trigonal MnRu3Ga2 (space group P-3m1), cell parameters taken from MnNi3Ga2
functional: r2SCAN+rVV10
DOS within ~0.2 eV of E_F: 0.484 states/eV per atom
degree of spin polarisation around E_F: 19.16 %
largest on-site spin moment: 2.770 μ_B

CaLu2AlO (space group P4/mmm), on the lattice of CaY2AlO
functional: LDA
DOS within ~0.2 eV of E_F: 0.448 states/eV per atom

anti-CdI2-type tungsten hemicarbide
functional: r²SCAN
DOS within ~0.2 eV of E_F: 0.456 states/eV per atom
Fermi-surface average of v_F: 7.081 10⁵ m/s

rhombohedral Sn3Si4C3 (space group R3m), biaxially strained by +3% in the (0001) plane, cell otherwise fixed
functional: AM05
remark: doubtful
DOS within ~0.2 eV of E_F: 0.142 states/eV per atom

L12-ordered NiPt3
functional: r²SCAN
DOS within ~0.2 eV of E_F: 1.328 states/eV per atom
Fermi-surface average of v_F: 3.452 10⁵ m/s
degree of spin polarisation around E_F: -40.92 %
largest on-site spin moment: 1.057 μ_B

Heusler Ru2MnGa
functional: r²SCAN
remark: not the ground state
DOS within ~0.2 eV of E_F: 0.425 states/eV per atom
Fermi-surface average of v_F: 3.706 10⁵ m/s
degree of spin polarisation around E_F: 69.82 %
largest on-site spin moment: 3.052 μ_B

orthorhombic Sc3As2S (space group Immm), at 5 GPa
functional: r2SCAN+D3(BJ)
DOS within ~0.2 eV of E_F: 0.269 states/eV per atom

tetragonal Ti5Mo4Al (space group P4/mmm)
functional: r2SCAN+SOC
DOS within ~0.2 eV of E_F: 1.291 states/eV per atom

YRu (space group Pm-3m)
functional: r2SCAN+SOC
DOS within ~0.2 eV of E_F: 0.718 states/eV per atom
Fermi-surface average of v_F: 6.497 10⁵ m/s
unscreened plasma energy averaged over polarisation directions: 7.055 eV
ρ × λ (directional average): 7.952 10⁻¹⁶ Ω m²

tetragonal Ti3Zn2Ga (space group P4/mmm)
functional: GGA-PBEsol
DOS within ~0.2 eV of E_F: 0.943 states/eV per atom
G_H: 50.81 GPa
Hill-averaged Young's modulus: 134.2 GPa
elastic tensor component C11: 148.3 GPa
elastic tensor component C12: 114.6 GPa
elastic tensor component C13: 108.5 GPa

TiIrZnCu (space group F-43m)
functional: GGA-PBEsol
DOS within ~0.2 eV of E_F: 0.898 states/eV per atom
Fermi-surface average of v_F: 3.303 10⁵ m/s

MgFeO2 (space group P4/mmm)
functional: r²SCAN
remark: doubtful: the run may have ended in a false, metastable or unconverged electronic or spin state
DOS within ~0.2 eV of E_F: 0.533 states/eV per atom
Fermi-surface average of v_F: 2.298 10⁵ m/s
degree of spin polarisation around E_F: -100 %
largest on-site spin moment: 3.583 μ_B

trigonal SrAl2H2 (space group P-3m1)
functional: GGA-PBEsol
DOS within ~0.2 eV of E_F: 0.057 states/eV per atom
unscreened plasma energy averaged over polarisation directions: 1.713 eV
ω_p (basal plane): 1.756 eV
ρ × λ (directional average): 96.66 10⁻¹⁶ Ω m²
ρλ figure of merit for basal-plane transport: 94.60 10⁻¹⁶ Ω m²

monoclinic TiW2NbC2 (space group Pm), cell parameters taken from TiTa2NbC2
functional: GGA-PBEsol
DOS within ~0.2 eV of E_F: 0.376 states/eV per atom
unscreened plasma energy averaged over polarisation directions: 3.812 eV
ρ × λ (directional average): 16.30 10⁻¹⁶ Ω m²

orthorhombic W2Nb (space group Cmmm), cell parameters taken from W2Mo
functional: HSE
DOS within ~0.2 eV of E_F: 0.359 states/eV per atom

monoclinic Cu3AsTe2Se2 (space group C2)
functional: LDA
DOS within ~0.2 eV of E_F: 0.405 states/eV per atom